{"formula": "loss of one O atom from adsorbed MoO2Cl2 to the Mo(321) surface, leaving MoOCl2* and O*, at a boron precoverage of 16.2 atoms per nm²", "case": "surface cell area 1.11 nm²", "xc": "harmonic transition-state theory on rev-vdW-DF2", "remark": "this method missed its lab check on clean surfaces' barriers; the search may have missed a lower arrangement of the layer; may be too fast, as any rise to the separated fragments isn't counted", "log10 of the reactive sticking coefficient at 300 °C": 0.0}
{"formula": "Ru(acac)2(CO)2* → Ru(acac)2(CO)* + CO* on B-modified Ru(0001) (B coverage 23.9 nm⁻²)", "case": "1.59 nm² cell, acac: acetylacetonate", "xc": "harmonic transition-state theory on optB88-vdW//rev-vdW-DF2", "remark": "the same calculation in rev-vdW-DF2 missed its lab check on clean surfaces' barriers; the barrier may be too high, as the path starts above the reactants' lowest state; the saddle has no imaginary mode on a rigid slab; the surface itself rearranges; the search may have missed a lower arrangement of the layer; may be too fast, as any rise to the separated fragments isn't counted", "log10 of the reactive sticking coefficient at 300 °C": -0.3}
{"formula": "reaction Ir(EtCp)(cod)* → Ir(cyclo[CCH2CH2CHCHCH2CH2CH])(EtCp)* + H* on Ir(111) precovered with 3.7 CO per nm²", "case": "1.61 nm² cell, cod: 1,5-cyclooctadiene", "xc": "harmonic transition-state theory on rev-vdW-DF2", "remark": "this method missed its lab check on clean surfaces' barriers; any barrier to entering the layer is left out; may be too fast, as any rise to the separated fragments isn't counted", "log₁₀ of the reaction probability per gas-surface collision at 300 °C, without blocking by the layer": 0.0}